r²SCAN+rVV10 predicts that a Cl atom (in ClSb; bonded to Sb; accepting an H bond from O) of the adsorbed product of the step O-SbCl2* + H → O-SbCl* + HCl (earlier: SbCl3 binds at O-H and loses Cl as HCl) on OH-terminated α-cristobalite SiO2(101) bearing 4.9 single Si–OH groups per square nanometer (coverage 0.61 per nm²) (remark: the product may have lower forms) has a bond distance R(Cl–Sb) of 2.41 Å, a H-bond distance as acceptor, measured to the H on the donor O of 2.52 Å and a vertical position with respect to the top non-H surface atom prior to adsorption of 2.0 Å.

r²SCAN+rVV10 predicts that a Cl atom (in Cl2Sb; bonded to Sb; one of 2 alike) of the adsorbed product of the step N-H* + SbCl3 → N-SbCl2* + HCl on NH2- and NH-covered beta-phase Si3N4(0001) (6.0 and 6.0 per nm², respectively) (coverage 0.67 per nm²) (remark: the product may have lower forms) has a bond distance R(Cl–Sb) of 2.41 Å and a vertical position with respect to the top non-H surface atom prior to adsorption of 2.5 Å.